Simulation summary

DFT-HSE06 predicts that an O vacancy with added F near the interface of Al2O3 on cation-terminated In0.5Ga0.5As(001) (0.1 Å into the In0.5Ga0.5As from interface 1, the upper cation-terminated (001) face of In0.5Ga0.5As against Al2O3) (remark: one site in one model) has a net spin moment (charge state 0) of 1 μB, a length of the F atom's shortest bond, to Al (charge state 0) of 1.734 Å, an intrinsic atomic orbital (IAO) charge of the F atom (charge state 0) of -0.50 e and a largest Hirshfeld spin of one atom, on In (charge state 0) of 0.37 μB.
DFT-HSE06 gives a regular C-C bond with an added N atom near the SiO2/polar-face 4H-SiC interface (model 4) (depth 1.1 Å in the 4H-SiC, SiO2 on Si-face (0001), interface 1) (remark: one site in one model; the defect moves or rebonds away from this site) a net spin moment (charge state +3) of 0.00 μB, a length of the N atom's shortest bond, to C (charge state +3) of 1.332 Å and an intrinsic atomic orbital (IAO) charge of the N atom (charge state +3) of -0.60 e.
DFT-HSE06 predicts that substitutional N on an O site near the amorphous Al2O3/amorphous InGa3Zn2O8 interface (distance to interface 1 = 1.2 Å, in a-Al2O3, nearest neighbors 2 × Al, 1 × Ga) (remark: one site in one model) has a net spin moment (charge state +1) of 0.00 μB, a length of the N atom's shortest bond, to O (charge state +1) of 1.492 Å and an intrinsic atomic orbital (IAO) charge of the N atom (charge state +1) of -0.69 e.
DFT-HSE06 predicts that an interstitial H atom near the interface of an Al2O3 layer on Si(001) (1.0 Å inside a-Al2O3, from interface 2, the lower Si(001)/a-Al2O3 interface, bonded to 1 O in the +1 charge state and to 1 Si in the -1 state) (remark: one site in one model) has a net spin moment (charge state +1) of 0.00 μB, a length of the H atom's shortest bond, to O (charge state +1) of 0.991 Å and an intrinsic atomic orbital (IAO) charge of the H atom (charge state +1) of 0.41 e.
DFT-HSE06 gives substitutional Hf on an In site near the amorphous HfO2/amorphous In3GaZn2O8 interface (6-coordinated site (all O) in amorphous In3GaZn2O8, 2.4 Å away from interface 1) (remark: one site in one model) a net spin moment (charge state +1) of 0.00 μB, a length of the Hf atom's shortest bond, to O (charge state +1) of 2.028 Å and an intrinsic atomic orbital (IAO) charge of the Hf atom (charge state +1) of 1.56 e.
r2SCAN+rVV10 gives one Se atom on free-standing pristine monolayer 1H-WSe2 (at the transition state for passing through) (remark: bonds of the sheet break open; new bonds form within the sheet; the top is a crossing of two spin states, not a saddle; changing places with one of the sheet's atoms may be far easier) a net spin moment of 2 μB.
HSE06-D3(BJ) on r2SCAN+rVV10 geometries gives one C atom on free-standing graphene with a single C vacancy whose 3 rim atoms are replaced by N (where it comes down on the surface) a net spin moment of 1 μB.
DFT-HSE06 predicts that an N vacancy with added H near the Al2SiO5/GaN(0001) interface (interface 1 (Al2SiO5 on Ga-polar GaN(0001)), 1.5 Å into the GaN) (remark: one site in one model; its depth differs with its charge) has a net spin moment (charge state -2) of 0.00 μB, a length of the H atom's shortest bond, to Ga (charge state -2) of 1.571 Å and an intrinsic atomic orbital (IAO) charge of the H atom (charge state -2) of -0.14 e.